Computed values

formula, space group, case, functional, remark, result
FeMnCr4B4, P4/m, +1.5% [001] uniaxial strain, GGA-PBEsol, -, DOS within ~0.2 eV of EF 0.794 states/eV per atom; spin polarisation near the Fermi level 7.79 %; maximum local spin moment 1.438 μB; strain energy 2.114 meV per atom; longitudinal stress in uniaxial tension (+) or compression (−) 4.920 GPa
Si3C2Ge, P3m1, -, RPBE, -, DOS within ~0.2 eV of EF 0.248 states/eV per atom
fcc elemental thallium, -, under +1.5% shear between [001] and [110], rSCAN, -, DOS within ~0.2 eV of EF 0.513 states/eV per atom; average Fermi velocity 12.19 10⁵ m/s
Sn2In3Cu3, P4mm, -, RPBE, -, DOS within ~0.2 eV of EF 0.385 states/eV per atom
PbSi2CGe2, P3m1, +1.6% equibiaxial strain in (0001), vdW-DF-C09, -, DOS within ~0.2 eV of EF 0.249 states/eV per atom
full-Heusler MnNi2Sb, -, -, GGA-PBE, -, DOS within ~0.2 eV of EF 0.584 states/eV per atom; average Fermi velocity 4.331 10⁵ m/s; spin polarisation near the Fermi level -11.56 %; maximum local spin moment 3.557 μB
TiPt4Si3, Pm, -, revTPSS, -, DOS within ~0.2 eV of EF 0.343 states/eV per atom
CrNaN2, I-42d, +1.6% equibiaxial strain in (001), r²SCAN, -, DOS within ~0.2 eV of EF 0.279 states/eV per atom; spin polarisation near the Fermi level 100 %; maximum local spin moment 1.319 μB
FeB-type TiSi, Pnma, +2.4% uniaxial strain along [001], vdW-DF-C09, -, DOS within ~0.2 eV of EF 0.322 states/eV per atom
potassium tetrafluoroargentate(II) (K2AgF4), I4/mmm, +0.75% equibiaxial strain in (110), GGA-PBEsol, -, DOS within ~0.2 eV of EF 0.391 states/eV per atom; strain energy 0.147 meV per atom; average of the two in-plane principal stresses (tension taken as positive) 0.306 GPa
iridium ditelluride (IrTe2), C2/m, -, LDA, -, DOS within ~0.2 eV of EF 0.194 states/eV per atom
AlCoRuNb, P4mm, "(001) in-plane biaxial strain of -2.4%, no out-of-plane cell relaxation", LDA, -, DOS within ~0.2 eV of EF 0.758 states/eV per atom; average Fermi velocity 2.888 10⁵ m/s
AuPdCoFe, Pmmm, cell parameters taken from FeCoPdNi, GGA-PBE, -, DOS within ~0.2 eV of EF 0.726 states/eV per atom; average Fermi velocity 3.663 10⁵ m/s; spin polarisation near the Fermi level -66.75 %; maximum local spin moment 2.900 μB
MoHfCN, P3m1, "(0001) in-plane biaxial strain of +3%, no out-of-plane cell relaxation", GGA-PBE, -, DOS within ~0.2 eV of EF 0.456 states/eV per atom; average Fermi velocity 3.699 10⁵ m/s
Gd3AlC, Pm-3m, "+1% biaxial strain in the (001) plane, other dimensions held", r²SCAN, doubtful, DOS within ~0.2 eV of EF 0.399 states/eV per atom; spin polarisation near the Fermi level -21.15 %
Ge2Al2Te5, P-3m1, at 2 GPa, rev-vdW-DF2, doubtful, DOS within ~0.2 eV of EF 0.139 states/eV per atom
AlB2-type molybdenum diboride, -, -, SCAN, -, DOS within ~0.2 eV of EF 0.472 states/eV per atom; average Fermi velocity 6.805 10⁵ m/s
FeAlNi2, P4/mmm, -, GGA-PBE, -, DOS within ~0.2 eV of EF 0.805 states/eV per atom; average Fermi velocity 3.144 10⁵ m/s; spin polarisation near the Fermi level -51.59 %; maximum local spin moment 2.771 μB
NiPtZr2Si4, Pm, -, GGA-PBE, -, DOS within ~0.2 eV of EF 0.291 states/eV per atom
La8Te, P-62m, +3% shear strain between [11-20] and [1-100], GGA-PBEsol, -, DOS within ~0.2 eV of EF 1.486 states/eV per atom; strain energy 1.212 meV per atom; shear stress 0.378 GPa
Ni3Fe2Mn, P2/m, -, LDA, -, DOS within ~0.2 eV of EF 1.172 states/eV per atom; spin polarisation near the Fermi level 23.27 %; maximum local spin moment 2.275 μB
CuAu-I-type GaAs0.5Sb0.5, -, cell parameters taken from In2AsSb, optB88-vdW, -, DOS within ~0.2 eV of EF 0.502 states/eV per atom
PdLa, Cmcm, cell parameters taken from LaAu, SCAN, -, DOS within ~0.2 eV of EF 0.774 states/eV per atom; average Fermi velocity 4.944 10⁵ m/s
Ni2CoFe, Pmmm, cell parameters taken from FeCoPt2, r²SCAN, -, DOS within ~0.2 eV of EF 0.617 states/eV per atom; average Fermi velocity 4.242 10⁵ m/s; spin polarisation near the Fermi level -52.87 %; maximum local spin moment 3.219 μB